Computed values

| Formula | Symmetry | Case | observed | Theory | Remark | Result |
|---|---|---|---|---|---|---|
| NaTl2IrF6 | #225 | - | - | r2SCAN with spin-orbit coupling | - | valence-band-edge valley splitting calculated with r²SCAN 0.000 meV |
| MgCd2WO6 | #146 | - | - | HSEsol | - | calculated VBM–CBM gap 3.8 eV |
| lithium metaborate (LiBO2) | #29 | - | LiBO2 (phase not stated): density 2.18 g/cm³ (298 K, monoclinic) | r2SCAN meta-GGA | - | ρ 2.89 g/cm^3; cohesive energy (E_coh) 5.92 eV/atom |
| BaFeI4 | #121 | - | - | r2SCAN meta-GGA | the magnetic order is undecided | site magnetic moment (max.) 3.44 μ_B; spontaneous magnetization 0.18 T; lowest energy among non-FM spin configurations, referenced to FM 0.0 meV per magnetic atom |
| epsilon-lutetium sulfide | - | - | - | r2SCANh | - | atomic volume 24 A^3/atom |
| Cs2AgCrCl6 double perovskite | #225 | - | - | r2SCAN+rVV10 | - | atomic volume 26 A^3/atom |
| Rb2K2V2O7 | #12 | - | - | r2SCAN meta-GGA | - | E_f -2.5 eV/atom |
| MgGa2 | #191 | - | - | r2SCAN meta-GGA | - | ρ 5.02 g/cm^3; cohesive energy (E_coh) 2.55 eV/atom; N(EF) 0.307 per eV per atom |
| LiB6S3 | #12 | - | - | DFT (PBE) | - | shear modulus 72 GPa; elastic modulus 176 GPa |
| Rb3Mn2F9 | #166 | - | - | r2SCAN+U+rVV10 | - | atomic volume 15 A^3/atom |
| RbScO2 | #194 | - | - | r2SCAN+rVV10 | - | shear modulus 65 GPa; elastic modulus 164 GPa |
| Ir4Pd2P3 | #139 | (001) face | - | r2SCAN meta-GGA | - | surface energy σ 1.4 J m-2 |
| AgI8Br | #1 | - | - | HSE06 hybrid DFT | - | calculated minimum vertical gap between the valence and conduction bands 1.66 eV |
| Lu2MnSe4 | Fd-3m | - | - | DFT (PBE) | - | E_f -1.4 eV/atom |
| V3O5 | Cc | - | - | a test of r2SCAN+U's magnetic order (no splitting calculated) | - | HSE06-calculated average altermagnetic (AM) splitting of opposite-spin bands 0.000 eV |
| TlTaF6 | #148 | - | - | r2SCAN meta-GGA | - | ρ 6.37 g/cm^3; signed distance to the hull of all other phases (positive above) -50 meV atom⁻¹; cohesive energy (E_coh) 5.12 eV/atom |